Simulation summary

[HSE06 at r²SCAN's lattice] diamond cubic Si (Fd-3m), N on Si's site next to S on Si's site, charge 0, C3v symmetry, local vibrational mode: the only one, 2-fold degenerate: ω_harm (64-site cell, 1 k-point) = 685 cm-1
[r²SCAN+rVV10] β-Si₃N₄(0001) with 6.0 NH₂/nm² and 6.0 NH/nm², band of the bend of NH bonded to two Si (mixed with the wag of NH2 bonded to Si; the lower in wavenumber of 2 such; one mode per cell) at the reacting site after the step N-H* + MoCl5 → N-MoCl4* + HCl, simulation cell of 1.5 nm² (remark: such values missed their lab check in r2SCAN+rVV10; the product may have lower forms; less sure, as it couples to atoms that were held): vibrational frequency in the harmonic approximation = 718 cm-1, harmonic vibrational frequency upon H-to-D isotopic substitution = 514 cm-1
[rev-vdW-DF2] amorphous SiO₂ surface with 4.1 OH groups per nm², band of the symmetric C-H stretch of CH3 bonded to C (one mode per cell) at the reacting site after the step O-H* + Si(nPr)Cl3 → O-Si(nPr)Cl2* + HCl, simulation cell of 1.5 nm² (remark: such values missed their lab check in r2SCAN+rVV10; one small patch, and a learned potential made the glass; the product may have lower forms): vibrational frequency in the harmonic approximation = 2941 cm-1